First-principles data

At the optB88-vdW//rev-vdW-DF2 level, the dissociation of SiClI2* into SiClI* and I* on the Si-terminated HfSi(210) surface (lattice parameters b < c < a) (remark: the same calculation in rev-vdW-DF2 missed its lab check) shows an Ea from the adsorbed reactant of 0.05 eV.

At the PBEsol (partly with r2SCAN force constants) + T-matrix and Boltzmann transport level, a Se atom occupying an O lattice site in alpha-aluminium oxide (defect charge +4, off-center Se resembling an interstitial next to a vacancy, scattering by free carriers excluded, 1e20 defects per cm³) (remark: the same calculation in r2SCAN missed its lab check on dopants that give free carriers) shows a mean rate of pure mass-difference scattering of phonons by defects at 2 THz of 0.53 ns⁻¹, a mean rate of pure mass-difference scattering of phonons by defects at 3 THz of 3.8 ns⁻¹, a mean rate of pure mass-difference scattering of phonons by defects at 4 THz of 25 ns⁻¹, a mean rate of pure mass-difference scattering of phonons by defects at 6 THz of 130 ns⁻¹, a mean rate of pure mass-difference scattering of phonons by defects at 8 THz of 63 ns⁻¹ and a mean rate of pure mass-difference scattering of phonons by defects at 12 THz of 30 ns⁻¹.

At the RPBE//r2SCAN+rVV10 level, the removal of one surface atom as RuCl4(g) on RuAl(110) surface carrying 12.0 adsorbed chlorine atoms per nm², with no adsorbates beforehand (lateral cell area of 1.00 nm²) (remark: not checked against measurements; a rebuilt layer, which a real surface needn't reach; an upper bound; r2SCAN+rVV10's magnetism here may be an artefact) shows a minimum removal energy over the sites sampled, any ligands coming from the surface of 3.89 eV.

According to optB88-vdW//rev-vdW-DF2, the reaction Ni(EtCp)2(g) + SiH3N(CH3)2(g) → NiSi(s) + 2 cyclo[C(CHCH3)CHCHCHCH](g) + CH3NCH2(g) + 3 H2(g) (remark: this method missed its lab check, putting depositions too far uphill) has a ZPE-uncorrected reaction energy (electronic energies only) of 1.81 eV, a Gibbs reaction energy at 200 °C, all gases at 1 bar each of -1.24 eV, a Gibbs reaction energy at 300 °C, all gases at 1 bar each of -1.77 eV and a Gibbs reaction energy at 400 °C, all gases at 1 bar each of -2.30 eV.

According to HISS, a C atom occupying an As lattice site complexed with an As vacancy in zinc-blende gallium(III) arsenide (M_tot = 1 μ_B at q = -1, M_tot = 0 μ_B at q = -2) (remark: one charge is never the lowest (negative U); the pair isn't bound at some charges; one vibration describes it poorly; such barriers missed their lab check, and real ones can be far lower) has an electron capture barrier Eb (classical, CCD, initial charge state q = -1) of 0.05 eV.

According to ωB97M-V/C-PCM//B3LYP-D4, the aqueous oxidation of the Si-C bond of Si(OSiH3)(OH)2-CH3 (a cluster model of a low-k organosilicate) by H2SO5 (3 further explicit waters, etchant at 1 mol/L, its parts already together, multistep oxidation) (remark: this method missed its lab check; probably too high, as this functional overestimates saddles with a long O-O bond) has a Gibbs energy of the second transition state relative to the separated reactants (C-O forms, Si-C breaks, O-O breaks and 2 H transfers, 25 °C) of 158.9 kJ/mol.

At the HSE06 level, interstitial O near the interface of amorphous HfO2 on amorphous InGa3Zn2O8 (2.5 Å into the amorphous HfO2 from interface 1, bonded to 2 Hf + 1 O at charge +2, bonded to 3 Hf + 1 Zn at charge -2) (remark: one site in one model; the defect moves or rebonds away from this site; its depth differs with its charge; this method missed its lab check; includes rebonding) shows a mass-weighted distortion ΔQ (+2/0) of 20.5 amu^½ Å.

At the RPBE on rescaled r2SCAN geometries level, an isolated [100] wire in vacuum, 0.47 nm in diameter, of Al1 Cu3 (Pmmn) (with a the shorter of a and b, 6 atoms per period, composition Al2Cu4) (remark: this method missed its lab check on elements' work functions) shows a WF of 3.86 eV.

According to HSE06, an O self-interstitial complexed with an O self-interstitial in hafnium dioxide (HfO2) (Pca21) (charge -1, spin 1/2, about C1 symmetry, nucleus: O with 1 O at 2.01 Å and 3 Hf at 2.05 to 2.47 Å, part of the defect and with the most spin) (remark: this charge is never the stable one; the electron may be partly the host's own) has a ¹⁷O HFC principal value Aii (lowest in magnitude) of 27.2 MHz, a ¹⁷O principal hyperfine coupling constant (middle by magnitude) of 28.5 MHz, a ¹⁷O HFC principal value Aii (greatest in magnitude) of -244 MHz and a core-polarisation term of the isotropic ¹⁷O HFCC of 78.2 MHz.

At the RPBE level, a lone Mn adatom on stepped Pt(111) at the B step (triangular microfacet) (remark: the same calculation in r2SCAN+rVV10 missed its lab check on barriers) shows an upper-terrace diffusion barrier (hopping) of 0.160 eV, a diffusion barrier for hopping along the lower step edge of 0.263 eV, a step-descent barrier by hopping, from the upper step edge of 0.431 eV, an Ehrlich–Schwoebel barrier for hopping (step-descent saddle energy minus terrace saddle energy) of 0.339 eV, an Ea for step descent by exchange (initial state at the upper step edge) of 0.560 eV and an Ehrlich–Schwöbel barrier via atomic exchange (saddle-point energy at the step minus that on the terrace) of 0.468 eV.

At the r2SCAN+rVV10 level, the reaction Ta(NMe2)5 → Ta(NMe2)4* + NMe2* (dissociative adsorption) on clean (110) surface of W (1.13 nm² slab cell) (remark: other bonds change too) shows a Bader partial charge of the reacting tungsten atom at the transition state of -0.03 e, a Bader partial charge of the reacting tantalum atom at the transition state of 2.11 e and a Bader partial charge of the reacting nitrogen atom at the transition state of -1.18 e.

According to r2SCAN+rVV10, a surface Cu atom (bonded to 2 O; 0.9 Å below the adsorbate-free surface's top heavy atom; one of 2 alike) beside reacted trisilylamine (split into H8NSi3 (on Cu and O) and H (on Cu)) on bare Cu2O(111) (coverage 0.81 per nm²) (remark: another termination may be more stable; the surface is metastable, as it has a lower form; other products may be lower) has a length of the shortest copper–oxygen bond of 1.85 Å and a maximum Cu–O bond length of 1.96 Å.

According to r2SCAN + defect scattering theory, interstitial N next to a vacancy of Al in Al6Re (Cmcm) (vacancy on the 8g Al site, in a hole beside the vacant site) (remark: not checked against measurements; only the initial slope, as a whole at.% may add far less; may not be converged with the cell's size) has a direction-averaged residual resistivity per atomic percent in the dilute limit of 90.7 μΩ cm per at.%, an a-axis residual resistivity per atomic percent in the dilute limit of 140 μΩ cm per at.%, a specific residual resistivity along the b axis (dilute limit) of 72.0 μΩ cm per at.% and a specific residual resistivity along the c axis (dilute limit) of 60.3 μΩ cm per at.%.

At the rev-vdW-DF2 level, CH2C(C)NCCHN adsorbed on Co/Si-terminated CoSi2(110) shows a net atoms-in-molecules (AIM) charge of the adsorbate of -3.81 e, an adsorbate-induced work function change, one adsorbate per 1.21 nm² of -0.15 eV and a highest harmonic wavenumber of the adsorbate of 3010 cm⁻¹.

At the rev-vdW-DF2 level, an adatom of F on the Se face on free-standing monolayer WSSe (Janus 2H) (remark: a carrier spreads over the cell; its spin or shape changed in this method; not checked against measurements) shows an E_form (neutral, from F2 gas) of -0.76 eV.

According to RPBE//r2SCAN+rVV10, the removal of one surface atom as IrF6(g) on F-covered Ir(100) at a coverage of 20.4 F atoms/nm², starting from the clean surface (lateral cell area of 1.18 nm²) (remark: not checked against measurements; a rebuilt layer, which a real surface needn't reach; an upper bound) has a minimum removal energy over the sites sampled, any ligands coming from the surface of -0.35 eV.

According to ωB97M-V/SMD//B3LYP-D4, Si–Si bond cleavage by aqueous NH2O⁻ at the (100)-like SiH2-Si edge site of the H-terminated Si10 cage cluster (3 additional explicit water molecules, 1 M etchant, associative mechanism) (remark: this method missed its lab check) has a gas-phase electronic energy component of the Gibbs free energy of activation at 25 °C of 37.6 kJ mol⁻¹, a solvation contribution to the Gibbs free energy of activation (implicit solvent, 25 °C) of 14.9 kJ mol⁻¹, a zero-point energy contribution to the Gibbs free energy of activation at 25 °C of -8.7 kJ mol⁻¹, a thermal enthalpy correction to ΔG‡ (excluding ZPE) at 25 °C of -4.7 kJ mol⁻¹ and a contribution of the entropy of activation to ΔG‡ at 25 °C (−TΔS‡) of 10.7 kJ mol⁻¹.

According to HSE06, V_Ga near the interface of SiO2 on polar Al0.25Ga0.75N surfaces (1.2-Å depth in Al0.25Ga0.75N relative to interface 2, (000-1) (N-polar) Al0.25Ga0.75N face adjoining SiO2, bonded to 4 N atoms) (remark: one site in one model) has a total spin moment in charge state +1 of 0.00 Bohr magnetons and a d_min(N–N) across the vacancy, q = +1 of 1.23 Å.

At the HSE06 ΔSCF level, an N atom (bonded to 3 Si at 1.75 to 1.78 Å; 2.4 Å from the defect's centre; 1.7 Å into the amorphous Si3N4 from the interface) at an N vacancy (charge +1; 1.6 Å into the amorphous Si3N4 from the interface) in a stack of Si3N4/Si(001) interface (remark: atoms' shifts narrowly missed their lab check; one small model of the interface) shows a XPS binding-energy shift of N 1s from the same atom's defect-free value of 0.46 eV.

According to HSE06 on r2SCAN geometries, an O atom (bonded to 3 In and 1 Ga; 2.90 Å from the defect) at interstitial H (charge -1; as H on metal; nearest metals In at 1.9 Å, In at 1.9 Å, Ga at 2.3 Å, In at 3.2 Å and Ga at 3.3 Å) in amorphous indium gallium oxide with an atomic In:Ga ratio of 2:1 (remark: such values missed their lab check; a learned potential made the glass; usually not the lowest form at this charge) has a ¹⁷O NMR quadrupolar coupling parameter C_Q of 1.95 MHz.

According to RPBE//rev-vdW-DF2, the reaction Cu(hfac)* + H* → Cu* + Hhfac* on Al/Cu-terminated θ-CuAl2(101) (Hhfac: hexafluoroacetylacetone (enol), hfac: hexafluoroacetylacetonate) (remark: this method puts whole depositions too far uphill) has a reaction energy relative to isolated adsorbed species, without coadsorbate interactions of 0.32 eV.

At the B3LYP-D4/C-PCM level, the second transition structure for hydrolytic Si-N bond cleavage by aqueous H3O⁺ in the Si(NH2)2(OH)-NHSiH3 cluster model of silicon nitride (4 further explicit waters, etchant at 1 mol/L, associative path; at this point: H transfer) shows a Si(central)–N(leaving) bond length of 1.736 Å and an absolute value of the imaginary frequency of 267 cm⁻¹.

At the r2SCAN level, an O atom (bonded to 1 In, 1 Ga and 1 Zn; 2.65 Å from the defect) at an O vacancy (charge +2; the missing O was bonded to 1 In and 2 Ga; nearest metals Ga at 2.1 Å, In at 2.1 Å, Ga at 2.6 Å, Ga at 3.0 Å and In at 3.5 Å) in a-In–Ga–Zn–O with cation ratio In:Ga:Zn = 1:4:1 (remark: not checked against measurements; a learned potential made the glass; without the cell's charged background, about 0.2 eV higher per unit of positive charge; with the core hole its sign may differ) shows an initial-state ΔBE(O 1s) vs. the O mean in the defect-free film of -0.03 eV and an initial-state oxygen 1s core-electron binding energy minus that of the same atom without the defect of 0.15 eV.

According to LC-ωPBE-D3(BJ)/SMD//B3LYP-D4, Si–Si bond oxidation in SiF3-SiH2F (Si cluster model) by aqueous HO2⁻ (with 3 extra water molecules treated explicitly, 1 mol L⁻¹ etchant, oxidation via a multistep mechanism) (remark: this method missed its lab check; the change with temperature is unreliable) has a log10 of the Eyring rate constant per bond (s⁻¹) at 80 °C and 1 M etchant of 2.7.